Simulation summary

Calculations on the complex formation equilibrium C3H3NS + [Zn(H2O)6]²⁺ ⇌ [Zn(C3H3NS)(H2O)5]²⁺ + H2O in aqueous medium (ligand, in any protonation state: thiazole) with r²SCAN-D4/SMD//B3LYP-D4 with no outer waters (remark: the same calculation in ωB97M-V/SMD missed its lab check; the method's mean absolute error on like measurements is 8.8 log units) yield a log10 K_assoc at T = 25 °C of 0.5.
With r²SCAN-D4/SMD//B3LYP-D4 with no outer waters, we obtain for the aqueous equilibrium [Ru(NH3)3(H2O)3]²⁺ + NH3 ⇌ [Ru(NH3)4(H2O)2]²⁺ + H2O (remark: the same calculation in ωB97M-V/SMD missed its lab check; the method's mean absolute error on like measurements is 8.8 log units) a log10 K_assoc at T = 25 °C of 7.8.
Calculations on the aqueous equilibrium [Au(H2O)4]³⁺ + Br⁻ ⇌ [AuBr(H2O)3]²⁺ + H2O with ωB97M-V/SMD//B3LYP-D4 with 12 explicit outer waters plus a DLPNO-CCSD(T) correction found without them (remark: the same calculation in ωB97M-V/SMD missed its lab check; the method's mean absolute error on like measurements is 2.3 log units) yield a log10 K_assoc at T = 25 °C of 15.5.
With ωB97M-V/SMD//B3LYP-D4 with 12 explicit outer waters, we obtain for [Cu(H2O)4]⁺(aq) + C2F3O2⁻(aq) ⇌ [Cu(C2F3O2)(H2O)3](aq) + H2O (ligand, in any protonation state: trifluoroacetate) (remark: this method missed its lab check; the method's mean absolute error on like measurements is 1.8 log units) a log10 K_assoc at T = 25 °C of -0.4 and a standard reaction free energy ΔG° at 25 °C of 2.3 kJ mol⁻¹.
With ωB97M-V/SMD//B3LYP-D4 with no outer waters, we obtain for aqueous complex formation ([Zn(H2O)6]^2+ + C6H4NO2^- = [Zn(C6H4NO2)(H2O)4]^+ + 2 H2O) (ligand, in any protonation state: picolinate) (remark: this method missed its lab check; the method's mean absolute error on like measurements is 8.1 log units) a log10 K_assoc at T = 25 °C of 11.7 and a standard reaction free energy ΔG° at 25 °C of -66.7 kJ mol⁻¹.
With r²SCAN-D4/SMD//B3LYP-D4 with 12 explicit outer waters, we obtain for the complex formation equilibrium [In(H2O)6]³⁺ + C2H2O2S²⁻ ⇄ [In(C2H2O2S)(H2O)4]⁺ + 2 H2O in aqueous medium (ligand, in any protonation state: thioglycolate) (remark: the same calculation in ωB97M-V/SMD missed its lab check; the method's mean absolute error on like measurements is 1.9 log units) a log10 K_assoc at T = 25 °C of 16.5.
Calculations on the ligand substitution [Al(H2O)6]³⁺ + C6H5O3⁻ → [Al(C6H5O3)(H2O)4]²⁺ + 2 H2O in water (ligand, in any protonation state: maltolate) with DLPNO-CCSD(T)/CBS//B3LYP-D4 plus ωB97M-V/SMD solvation with no outer waters (remark: the same calculation in ωB97M-V/SMD missed its lab check; the method's mean absolute error on like measurements is 9.5 log units) yield a log10 K_assoc at T = 25 °C of 24.4.
Calculations on the complex formation equilibrium [Al(H2O)6]³⁺ + C4H5NO4²⁻ ⇄ [Al(C4H5NO4)(H2O)3]⁺ + 3 H2O in aqueous medium (ligand, in any protonation state: L-aspartate) with r²SCAN-D4/SMD//B3LYP-D4 with 12 explicit outer waters (remark: the same calculation in ωB97M-V/SMD missed its lab check; the method's mean absolute error on like measurements is 1.9 log units) yield a log10 K_assoc at T = 25 °C of 12.4.
Calculations on the aqueous equilibrium [Sn(H2O)5]²⁺ + C2H6O7P2²⁻ ⇌ [Sn(C2H6O7P2)(H2O)3] + 2 H2O (ligand, in any protonation state: 1-hydroxyethane-1,1-diphosphonate) with ωB97M-V/C-PCM//B3LYP-D4 with no outer waters (remark: the same calculation in ωB97M-V/SMD missed its lab check) yield a log10 K_assoc at T = 25 °C of 29.8.
Calculations on the reaction [Ru(C2H8N2)(H2O)4]³⁺ + C2H8N2 ⇌ [Ru(C2H8N2)2(H2O)2]³⁺ + 2 H2O in aqueous solution (ligand, in any protonation state: ethylenediamine) with PBE0-D3(BJ)/SMD//B3LYP-D4 with 12 explicit outer waters (remark: the same calculation in ωB97M-V/SMD missed its lab check; the method's mean absolute error on like measurements is 2.2 log units; a structure keeps a stray imaginary mode) yield a log10 K_assoc at T = 25 °C of 17.7.
With LC-ωPBE-D3(BJ)/SMD//B3LYP-D4 with no outer waters, we obtain for the aqueous complexation reaction [Fe(H2O)6]³⁺ + C2H2N3⁻ = [Fe(C2H3N3)(OH)(H2O)4]²⁺ + H2O (ligand, in any protonation state: 1,2,3-triazole) (remark: the same calculation in ωB97M-V/SMD missed its lab check; the method's mean absolute error on like measurements is 8.8 log units) a log10 K_assoc at T = 25 °C of 24.3.
With ωB97M-V/SMD//B3LYP-D4 with 12 explicit outer waters, we obtain for the reaction [Co(H2O)6]³⁺ + C2H7NO ⇌ [Co(C2H7NO)(H2O)4]³⁺ + 2 H2O in aqueous solution (ligand, in any protonation state: ethanolamine) (remark: this method missed its lab check; the method's mean absolute error on like measurements is 1.8 log units) a log10 K_assoc at T = 25 °C of 11.7 and a standard reaction free energy ΔG° at 25 °C of -66.8 kJ mol⁻¹.
With ωB97M-V/SMD//B3LYP-D4 with 12 explicit outer waters, we obtain for the uptake of dissolved N2H4 by the aqueous [Cu(H2O)4]⁺ cation to form [Cu(N2H4)(H2O)3]⁺ with loss of one H2O (ligand, in any protonation state: hydrazine) (remark: this method missed its lab check; the method's mean absolute error on like measurements is 1.8 log units) a log10 K_assoc at T = 25 °C of 5.9 and a standard reaction free energy ΔG° at 25 °C of -33.5 kJ mol⁻¹.
Calculations on the aqueous equilibrium [In(H2O)6]³⁺ + CN⁻ ⇌ [In(CN)(H2O)6]²⁺ (ligand, in any protonation state: cyanide) with PBE0-D3(BJ)/SMD//B3LYP-D4 with 12 explicit outer waters (remark: the same calculation in ωB97M-V/SMD missed its lab check; the method's mean absolute error on like measurements is 2.2 log units) yield a log10 K_assoc at T = 25 °C of 3.5.
Calculations on the aqueous equilibrium [Sn(H2O)5]²⁺ + C2H3O2⁻ ⇌ [Sn(C2H3O2)(H2O)3]⁺ + 2 H2O (ligand, in any protonation state: acetate) with ωB97M-V/SMD//B3LYP-D4 with 12 explicit outer waters (remark: this method missed its lab check; the method's mean absolute error on like measurements is 1.8 log units) yield a log10 K_assoc at T = 25 °C of 1.6 and a standard reaction free energy ΔG° at 25 °C of -9.2 kJ mol⁻¹.
Calculations on the complex formation equilibrium NH3 + [Ru(NH3)2(H2O)4]²⁺ ⇌ [Ru(NH3)3(H2O)3]²⁺ + H2O in aqueous medium with ωB97M-V/SMD//B3LYP-D4 with 12 explicit outer waters (remark: this method missed its lab check; the method's mean absolute error on like measurements is 1.8 log units) yield a log10 K_assoc at T = 25 °C of 6.1 and a standard reaction free energy ΔG° at 25 °C of -34.6 kJ mol⁻¹.